Simulation summary

According to HISS, low-density a-InGaZnO4 (5.53 g/cm³) with interstitial O (peroxide dumbbell when relaxed at charge 0, O–In bonds of 2.29/2.29 Å at one end and 2.12/2.22/2.31 Å at the other) (remark: a learned potential made the glass; not checked against measurements, and a related check on crystals missed; one site in one model) has a (0/-2) defect level below the bottom of the conduction band of 1.68 eV and a (0/-2) defect level above the top of the valence band of 1.61 eV.

At the HSE06 level, interstitial O in amorphous In-Ga oxide (In:Ga = 1:2) (at a site where it rests at charge 0 as a peroxide ion, with O bonded to Ga at 1.90 Å, Ga at 2.05 Å, and O bonded to Ga at 1.97 Å, Ga at 2.01 Å) (remark: a learned potential made the glass; not checked against measurements, and a related check on crystals missed; a single hole may be bound too weakly; one site in one model; includes a lasting rearrangement of the glass) shows a (0/-1) defect level below the bottom of the conduction band of 0.87 eV and a (0/-1) defect level above the top of the valence band of 2.19 eV.

At the rev-vdW-DF2 level, B-site germanium with a neighboring hydrogen adatom in a substrate-free single layer of h-BN (remark: the conduction band edge is a weakly bound state; such values missed their lab check) shows a (+1/0) defect level below the bottom of the conduction band of 5.19 eV and a (0/-1) defect level below the bottom of the conduction band of -0.22 eV.

At the DD-PBE0 level, interstitial O in amorphous In-Ga-Zn oxide (In:Ga:Zn = 2:3:1) (at a site where it rests at charge 0 as a peroxide ion, with O bonded to In at 2.11 Å, In at 2.17 Å, and O bonded to In at 2.12 Å, In at 2.12 Å) (remark: a learned potential made the glass; not checked against measurements, and a related check on crystals missed; one site in one model) shows a (0/-2) defect level below the bottom of the conduction band of 1.75 eV and a (0/-2) defect level above the top of the valence band of 1.77 eV.

According to HSE06 (relaxed in HSE06), one N atom replacing one O atom in amorphous In-Ga-Zn oxide (In:Ga:Zn atomic ratio 3:2:1) (oxygen site, original nearest neighbors: Zn 2.01 Å, In 2.04 Å, In 2.10 Å) (remark: a learned potential made the glass; not checked against measurements, and a related check on crystals missed; one site in one model) has a (+1/0) defect level below the bottom of the conduction band of 0.61 eV, a (0/-1) defect level below the bottom of the conduction band of 1.01 eV, a (+1/-1) defect level above the top of the valence band of 1.48 eV, a (+1/0) defect level above the top of the valence band of 1.67 eV and a (0/-1) defect level above the top of the valence band of 1.28 eV.

At the HSE06 (relaxed in HSE06) level, V_O in a-In-Ga-O (In:Ga = 1:1) (S4 (180-atom structural model)) (remark: a learned potential made the glass; not checked against measurements; the RPA puts such levels lower in energy; corrected for the glass's own relaxation) shows a CTL (+2/0) depth from the CBM, most stable site at each charge of -0.01 eV.

According to HISS, O interstitial in 1:1:2 (In:Ga:Zn) amorphous In-Ga-Zn oxide (peroxide dumbbell when relaxed at charge 0, O–Ga 1.97/2.05 Å at one end, O–Ga 1.92 Å and O–Zn 1.95 Å at the other) (remark: a learned potential made the glass; not checked against measurements, and a related check on crystals missed; a single hole may be bound too weakly; one site in one model; includes a lasting rearrangement of the glass) has a (0/-1) defect level below the bottom of the conduction band of 0.56 eV, a (-1/-2) defect level below the bottom of the conduction band of 1.55 eV, a (0/-1) defect level above the top of the valence band of 2.87 eV and a (-1/-2) defect level above the top of the valence band of 1.88 eV.

According to HSE06, one H trapped in an O vacancy in amorphous Ga2O3 (average over sites) (remark: a learned potential made the glass; not checked against measurements; the RPA puts such levels lower in energy) has a (+1/-1) defect level below the bottom of the conduction band of -0.06 eV and an Ec − E(+1/-1), both charge states taken after any downhill hop of -0.12 eV.

At the DD-PBE0 level, N on O's site in amorphous In-Zn oxide (In:Zn = 5:1) (mean over sites) (remark: a learned potential made the glass; not checked against measurements, and a related check on crystals missed; a single hole may be bound too weakly) shows a (+1/0) defect level below the bottom of the conduction band of 0.37 eV, a (0/-1) defect level below the bottom of the conduction band of 0.45 eV, a (+1/0) defect level above the top of the valence band of 2.14 eV and a (0/-1) defect level above the top of the valence band of 2.06 eV.

At the HSE06 level, Cl on O's site in amorphous In-Ga-Zn oxide (In:Ga:Zn = 1:4:1) (at an O site originally bonded to Ga at 1.83 Å, Ga at 1.92 Å, Ga at 2.15 Å) (remark: a learned potential made the glass; not checked against measurements; one site in one model; in a larger cell the conduction band may take its electrons; includes a lasting rearrangement of the glass) shows a (+1/-1) defect level below the bottom of the conduction band of -0.59 eV.

According to HISS, one N atom replacing one O atom in amorphous In-Ga-Zn oxide (In:Ga:Zn atomic ratio 2:1:2) (O site, original bond lengths Zn–O 1.88 Å, Ga–O 2.07 Å, In–O 2.16 and 2.34 Å) (remark: a learned potential made the glass; not checked against measurements, and a related check on crystals missed; one site in one model) has a (+1/-1) defect level below the bottom of the conduction band of 1.09 eV and a (+1/-1) defect level above the top of the valence band of 2.06 eV.

At the r2SCAN level, a peroxide defect (q = +2) formed by hole self-trapping in amorphous In-Ga oxide with In:Ga = 3:1 (on atoms up to a few Å from a valence-band-edge O atom initially bound to In (2.05 Å), In (2.14 Å) and In (2.19 Å)) (remark: a learned potential made the glass; not checked against measurements, and a related check on crystals missed; a single hole may be bound too weakly; one site in one model; a lower form of another sort isn't counted) shows a (+2/+1) defect level below the bottom of the conduction band of 0.17 eV and a (+2/+1) defect level above the top of the valence band of 1.05 eV.

According to HSE06, chlorine incorporated in place of oxygen in an amorphous In-Zn-O network (In-to-Zn ratio of 1 to 2) (on a host O site, original nearest neighbours Zn (1.95 Å), Zn (2.03 Å), In (2.12 Å) and In (2.51 Å)) (remark: a learned potential made the glass; not checked against measurements; one site in one model; includes a lasting rearrangement of the glass) has a (+1/-1) defect level below the bottom of the conduction band of -0.88 eV.

At the DD-PBE0 level, a peroxide defect (q = +2) formed by hole self-trapping in amorphous In-Zn oxide with In:Zn = 1:5 (on atoms near (within a few Å of) an O site of the highest valence state, which started with Zn bonds of 1.97, 1.98 and 2.09 Å and one In bond of 2.10 Å) (remark: a learned potential made the glass; not checked against measurements, and a related check on crystals missed; one site in one model) shows a (+2/0) defect level below the bottom of the conduction band of 1.72 eV and a (+2/0) defect level above the top of the valence band of 1.11 eV.

According to DD-PBE0, oxygen vacancy (V_O) in amorphous indium gallium zinc oxide with In:Ga:Zn = 1:3:6 (S2 (154-atom structural model)) (remark: a learned potential made the glass; not checked against measurements; corrected for the glass's own relaxation) has a CTL (+2/0) depth from the CBM, most stable site at each charge of 0.22 eV.

According to HSE06 (relaxed in HSE06), N on O's site in amorphous Ga-Zn oxide (Ga:Zn = 1:1) (at an O site originally bonded to Ga at 1.88 Å, Ga at 1.88 Å, Ga at 1.97 Å) (remark: a learned potential made the glass; not checked against measurements, and a related check on crystals missed; one site in one model) has a (+1/0) defect level below the bottom of the conduction band of 1.75 eV, a (0/-1) defect level below the bottom of the conduction band of 1.40 eV, a (+1/-1) defect level above the top of the valence band of 1.62 eV, a (+1/0) defect level above the top of the valence band of 1.44 eV and a (0/-1) defect level above the top of the valence band of 1.79 eV.

At the HSE06 level, one N atom replacing one O atom in amorphous In-Ga-Zn oxide (In:Ga:Zn atomic ratio 1:2:1) (site: O, original bonds: O–Zn 1.87 Å, O–Zn 1.91 Å, O–In 1.99 Å) (remark: a learned potential made the glass; not checked against measurements, and a related check on crystals missed; the RPA puts such levels lower in energy; one site in one model; includes a lasting rearrangement of the glass) shows a (+1/-1) defect level below the bottom of the conduction band of 0.89 eV.

According to HSE06, interstitial H in amorphous In-Ga-Zn oxide (In:Ga:Zn = 3:1:1) (168-atom sample no. 7) (remark: a learned potential made the glass; not checked against measurements; the RPA puts such levels lower in energy) has a +1/-1 charge-state transition level measured downward from the CBM (each charge at its preferred site, non-hydride configurations excluded at -1) of -1.17 eV and a CTL (+1/-1) depth from the CBM, most stable site at each charge of -0.81 eV.

According to HSE06, H interstitial in amorphous Ga-Zn-O (Ga:Zn = 5:1) (S7 (174-atom structural model)) (remark: a learned potential made the glass; not checked against measurements; the RPA puts such levels lower in energy) has a +1/-1 charge-state transition level measured downward from the CBM (each charge at its preferred site, non-hydride configurations excluded at -1) of -0.33 eV and a CTL (+1/-1) depth from the CBM, most stable site at each charge of -0.09 eV.

At the HSE06 level, an intact O2 molecule in the interstitial space of amorphous In–Ga–Zn oxide (In/Ga/Zn = 1/1/4) (site: beside a void, form at q = 0: triplet O2, metal bonds: none on the first O, Zn at 2.30 Å on the second O) (remark: a learned potential made the glass; not checked against measurements, and a related check on crystals missed; one site in one model; includes a lasting rearrangement of the glass) shows a (0/-2) defect level below the bottom of the conduction band of 0.58 eV, a (0/-1) defect level below the bottom of the conduction band of 0.73 eV and a (-1/-2) defect level below the bottom of the conduction band of 0.43 eV.

At the r2SCAN level, O interstitial in amorphous Ga-Zn-O (Ga:Zn = 1:5) (where at net charge 0 the defect is a peroxide dumbbell, its two O ends bound to Zn at 1.94/2.00 Å and 1.96/1.97 Å respectively) (remark: a learned potential made the glass; not checked against measurements, and a related check on crystals missed; the RPA puts such levels lower in energy; one site in one model) shows a (0/-2) defect level below the bottom of the conduction band of 0.91 eV.

According to HISS, nitrogen incorporated in place of oxygen in an amorphous In-Ga-O network (In-to-Ga ratio of 1 to 5) (O site originally coordinated by three Ga at 1.91, 2.06 and 2.07 Å and one In at 2.33 Å) (remark: a learned potential made the glass; not checked against measurements, and a related check on crystals missed; a single hole may be bound too weakly; one site in one model) has a (+1/0) defect level below the bottom of the conduction band of 1.86 eV, a (0/-1) defect level below the bottom of the conduction band of 2.26 eV, a (+1/0) defect level above the top of the valence band of 2.32 eV and a (0/-1) defect level above the top of the valence band of 1.93 eV.

According to HSE06, one N atom replacing one O atom in amorphous In-Ga-Zn oxide (In:Ga:Zn atomic ratio 5:1:3) (on a host O site, original nearest neighbours Zn (1.90 Å), Zn (2.10 Å), In (2.11 Å) and In (2.15 Å)) (remark: a learned potential made the glass; not checked against measurements, and a related check on crystals missed; a single hole may be bound too weakly; one site in one model) has a (+1/0) defect level below the bottom of the conduction band of 0.52 eV, a (0/-1) defect level below the bottom of the conduction band of 0.65 eV, a (+1/0) defect level above the top of the valence band of 1.62 eV and a (0/-1) defect level above the top of the valence band of 1.49 eV.

At the HSE06 level, O interstitial in 3:1:2 (In:Ga:Zn) amorphous In-Ga-Zn oxide (at a site where it rests at charge 0 as a peroxide ion, with O bonded to Zn at 2.02 Å, and O bonded to Zn at 1.93 Å, Ga at 1.98 Å, In at 2.39 Å) (remark: a learned potential made the glass; not checked against measurements, and a related check on crystals missed; the RPA puts such levels lower in energy; one site in one model) shows a (0/-2) defect level below the bottom of the conduction band of 0.82 eV.